We ran HSE06 on Pca2_1 HfO2:(Y,Gd) with 3.12% Y and 3.12% Gd on the cation sublattice and 1.56% charge-compensating V_O on the O sublattice (fully relaxed Hf30YGdO63 supercell, one special quasi-random structure) (remark: not checked against measurements) and found that its mean electronic dielectric constant is 4.37.
We ran PBEsol on tetragonal (P42/nmc) ZrO2 doped with 12.5 cation% Ge clustered on neighboring cation sites (Zr28Ge4O64 supercell, zero stress) (remark: not checked against measurements) and found that its mean electronic dielectric constant is 5.46.
When polar orthorhombic (Pca21) Hf0.75Zr0.25O2 with La on 6.25% of the cation sites and compensating vacancies on 1.56% of the O sites (stress-free, one quasi-random Hf23Zr7La2O63 cell) is calculated with HSE06 (remark: not checked against measurements), the mean electronic dielectric constant is 4.45.
We ran r2SCAN+rVV10 on (Gd, Nb) co-doped monoclinic ZrO2 (P21/c) with 12.5% Gd and 12.5% Nb on the cation sites (fully relaxed Zr24Gd4Nb4O64 supercell, one special quasi-random structure) (remark: not checked against measurements) and found that its mean electronic dielectric constant is 5.03.
We ran PBEsol on tetragonal (P42/nmc) Hf0.5Zr0.5O2 with Zn on 9.38% of the cation sites and compensating vacancies on 4.69% of the O sites (stress-free, one quasi-random Zr15Hf14Zn3O61 cell) (remark: not checked against measurements; the tetragonal cell is distorted, and is tetragonal only on average) and found that its mean electronic dielectric constant is 5.21.
When monoclinic (P21/c) Hf0.5Zr0.5O2 with La on 12.5% of the cation sites, Ce on 6.25% of the cation sites and compensating vacancies on 3.12% of the O sites (stress-free, one quasi-random Hf13Zr13La4Ce2O62 cell) is calculated with r2SCAN+rVV10 (remark: not checked against measurements), the mean electronic dielectric constant is 4.78.
We ran PBEsol on germanium-doped HfO2, monoclinic P21/c polymorph, 18.8% cation-site doping (fully relaxed Hf26Ge6O64 supercell, one special quasi-random structure) (remark: not checked against measurements) and found that its mean electronic dielectric constant is 4.91.
We ran r2SCAN+rVV10 on samarium-doped tetragonal Hf0.5Zr0.5O2 (space group P42/nmc) with Sm on 18.8% of its cation sites and compensating vacancies on 4.69% of its O sites (fully relaxed Hf13Zr13Sm6O61 supercell, one special quasi-random structure) (remark: not checked against measurements; the tetragonal cell is distorted, and is tetragonal only on average; nearer to cubic than to tetragonal) and found that its mean electronic dielectric constant is 4.78.
When P42/nmc tetragonal ZrO2 containing 6.25% cerium on the metal sites (polar-phase (111) in-plane lattice, ε∥ = 0%, this phase in its lowest-energy epitaxial orientation, single quasirandom Zr30Ce2O64 supercell) is calculated with LDA (remark: not checked against measurements), the mean electronic dielectric constant is 5.74.
We ran LDA on gadolinium-doped tetragonal HfO2 (space group P42/nmc) with Gd on 12.5% of its cation sites and compensating vacancies on 3.12% of its O sites (polar-phase (001) in-plane lattice, ε∥ = 0%, this phase in its lowest-energy epitaxial orientation, single quasirandom Hf28Gd4O62 supercell) (remark: not checked against measurements; the tetragonal cell is distorted, and is tetragonal only on average) and found that its mean electronic dielectric constant is 5.05.
When tetragonal (P42/nmc) ZrO2 co-doped with 6.25 at.% Gd and 6.25 at.% Nb (cation basis) (fully relaxed Zr28Gd2Nb2O64 supercell, one special quasi-random structure) is calculated with LDA (remark: not checked against measurements), the mean electronic dielectric constant is 5.62.
When In/Ta co-substituted Pca2₁ HfO2 (In on 12.5% of cation sites, Ta on 12.5% of cation sites) (fully relaxed Hf24In4Ta4O64 supercell, one special quasi-random structure) is calculated with PBEsol (remark: not checked against measurements), the mean electronic dielectric constant is 5.26.
We ran LDA on La,Ce-codoped t-ZrO2 (P42/nmc) with 6.25% La and 3.12% Ce on the cation sublattice and 1.56% of O sites vacant for charge compensation (fully relaxed Zr29La2CeO63 supercell, one special quasi-random structure) (remark: not checked against measurements) and found that its mean electronic dielectric constant is 5.61.
We ran HSE06 on tetragonal (P42/nmc) ZrO2 with Y on 12.5% of the cation sites and compensating vacancies on 3.12% of the O sites, with the dopants filling adjacent cation planes in turn, normal to the polar phase's a axis (Zr28Y4O62 supercell, zero stress) (remark: the tetragonal cell is distorted, and is tetragonal only on average) and found that its mean electronic dielectric constant is 4.57.
When magnesium-doped tetragonal HfO2 (space group P42/nmc) with Mg on 6.25% of its cation sites and compensating vacancies on 3.12% of its O sites (polar-phase (111) in-plane lattice, ε∥ = +2%, this phase in its lowest-energy epitaxial orientation, single quasirandom Hf30Mg2O62 supercell) is calculated with PBEsol (remark: not checked against measurements; the tetragonal cell is distorted, and is tetragonal only on average), the mean electronic dielectric constant is 4.98.
When polar orthorhombic (Pca21) Hf0.5Zr0.5O2 with Bi on 12.5% of the cation sites and compensating vacancies on 3.12% of the O sites (fully relaxed Hf14Zr14Bi4O62 supercell, one special quasi-random structure) is calculated with HSE06 (remark: not checked against measurements), the mean electronic dielectric constant is 4.69.
When polar orthorhombic (Pca21) HfO2 with Sr on 6.25% of the cation sites and compensating vacancies on 3.12% of the O sites (fully relaxed Hf30Sr2O62 supercell, one special quasi-random structure) is calculated with r2SCAN+rVV10 (remark: not checked against measurements), the mean electronic dielectric constant is 4.62.
We ran LDA on (Sc, Ta) co-doped monoclinic ZrO2 (P21/c) with 3.12% Sc and 3.12% Ta on the cation sites (fully relaxed Zr30ScTaO64 supercell, one special quasi-random structure) (remark: not checked against measurements) and found that its mean electronic dielectric constant is 5.32.
When monoclinic (P21/c) ZrO2 with Ga on 3.12% and Sc on 3.12% of cation sites and compensating vacancies on 1.56% of O sites (fully relaxed Zr30GaScO63 supercell, one special quasi-random structure) is calculated with PBEsol (remark: not checked against measurements), the mean electronic dielectric constant is 5.25.
We ran PBEsol on polar orthorhombic (Pca21) HfO2 with Gd on 6.25% of the cation sites and compensating vacancies on 1.56% of the O sites (fully relaxed Hf30Gd2O63 supercell, one special quasi-random structure) (remark: not checked against measurements) and found that its mean electronic dielectric constant is 5.08.
We ran r²SCAN on (Al, Ta) co-doped monoclinic HfO2 (P21/c) with 12.5% Al and 12.5% Ta on the cation sites (fully relaxed Hf24Al4Ta4O64 supercell, one special quasi-random structure) (remark: not checked against measurements) and found that its mean electronic dielectric constant is 4.55.
We ran LDA on Y,Gd-codoped t-Hf0.5Zr0.5O2 (P42/nmc) with 6.25% Y and 6.25% Gd on the cation sublattice and 3.12% of O sites vacant for charge compensation (fully relaxed Hf14Zr14Y2Gd2O62 supercell, one special quasi-random structure) (remark: not checked against measurements; the tetragonal cell is distorted, and is tetragonal only on average; nearer to cubic than to tetragonal) and found that its mean electronic dielectric constant is 5.24.
When Lu/Ta co-substituted Pca2₁ ZrO2 (Lu on 3.12% of cation sites, Ta on 3.12% of cation sites) (fully relaxed Zr30LuTaO64 supercell, one special quasi-random structure) is calculated with r2SCAN+rVV10 (remark: not checked against measurements), the mean electronic dielectric constant is 5.06.
When In/Nb co-substituted Pca2₁ Hf0.5Zr0.5O2 (In on 12.5% of cation sites, Nb on 12.5% of cation sites) (fully relaxed Hf12Zr12In4Nb4O64 supercell, one special quasi-random structure) is calculated with r²SCAN (remark: not checked against measurements), the mean electronic dielectric constant is 5.02.